First-principles data

At the BEEF-vdW level, Pt$_{2}$SiGe$_{2}$ (No. 8) shows a ΔE$_{f}$ of -0.21 eV atom⁻¹.

At the RPA@PBEsol level, MnFePdGa (No. 216) (remark: doubtful: it includes the strain energy of another functional's geometry) shows a ΔE$_{f}$ of -0.24 eV atom⁻¹.

At the DFT (LDA) level, Hg$_{2}$Cd$_{4}$SeTe$_{5}$ (No. 156) shows a ΔE$_{f}$ of -0.20 eV atom⁻¹.

According to DFT-r2SCAN, Mg4SnGeO8 (F-43m) has a highest Γ-point phonon frequency of the simulation cell of 778.4 cm^-1 and an energy of mixing ΔE$_{mix}$ (reference states: Mg$_{2}$GeO$_{4}$ and Mg$_{2}$SnO$_{4}$, both in space group Fd$\bar{3}$m) of 12.64 meV per atom.

At the DFT-PBEsol level, LaBiO$_{4}$ (No. 15) (remark: doubtful) shows an average high-frequency dielectric constant of 5.796 and a polarization-averaged long-wavelength refractive index of 2.407.

At the PET-MAD-S 1.6 (machine-learned potential) level, ZnHg4STe4 (Imm2) shows an average volume per atom of 31.9 Å3/atom.

According to DFT-HSE06, Mg$_{2}$In$_{3}$GaO$_{8}$ (No. 166) (lattice fixed to that of Cd$_{2}$In$_{3}$GaO$_{8}$) has a calculated E$_{g}$^dir of 3.123 eV.

According to DFT-HSE06, La$_{3}$GaC (No. 221) has a N(E) within ~0.2 eV of E$_{F}$ of 0.454 states/eV per atom, a modulus of rigidity (Hill average) of 42.18 GPa, an E$_{Hill}$ of 102.2 GPa, an elastic stiffness constant C$_{11}$ of 121.8 GPa, an elastic stiffness constant C$_{12}$ of 27.73 GPa and an elastic stiffness constant C$_{44}$ of 39.21 GPa.